Task: estimate the GGA-PBEsol result for Co4GaAlSn2 (space group Pmmm, orthorhombic).
Answer: volume 13.2 Å³/atom

Task: estimate the r²SCAN result for ScHfSnN (space group P63mc, hexagonal).
Answer: formation energy -1.28 eV/atom

Task: estimate the r²SCAN result for Sc6InGaN8 (space group R3m, rhombohedral).
Answer: calculated smallest direct gap 1.540 eV

Q: What does r²SCAN+rVV10 give for MnAu5 (space group Cmmm, orthorhombic)?
A: The density of states within about 0.2 eV of the Fermi level is 0.318 states/eV per atom, the spin polarisation near the Fermi level is -20.64 % and the largest spin moment on one atom is 4.409 μB.

Task: estimate the rev-vdW-DF2 result for rock-salt indium arsenide (space group Fm-3m, cubic).
Answer: density of states within about 0.4 eV of the Fermi level 0.542 states/eV per atom

Task: estimate the r²SCAN+rVV10 result for InCu3S2 (space group C2/m, monoclinic).
Answer: formation energy -0.26 eV/atom

Task: estimate the r²SCAN+rVV10 result for SnPbS2 (space group Pm, monoclinic) (remark: doubtful: the cells may differ in a second way, such as a distortion that only some of them made, so their differences needn't come from the stated change).
Answer: mean distance from the Pb site to its 3 nearest neighbours 2.860 Å

Q: What does GGA-PBEsol give for MgGa2S3Se (space group P1) (remark: without LO-TO splitting)?
A: The highest zone-center phonon frequency is 356 cm-1.

Q: What does TASK give for AlB3N4 (space group P-43m, cubic) (+3% uniaxial strain along [111], other dimensions held)?
A: The calculated band gap is 4.63 eV.

Task: estimate the r²SCAN result for NbAuLi (space group Cmme, orthorhombic) (at 6 GPa).
Answer: lowest optical phonon at the zone centre (negative if imaginary) 48.23 cm⁻¹

Task: estimate the HISS+SOC result for Ba3BeN2S (space group P4/mmm, tetragonal).
Answer: calculated smallest direct gap 1.238 eV and hole mass (harmonic mean over directions) 0.756 m_e

Q: What does WC give for platinum monogermanide (space group P213, cubic) (remark: doubtful)?
A: The density of states within about 0.2 eV of the Fermi level is 0.352 states/eV per atom.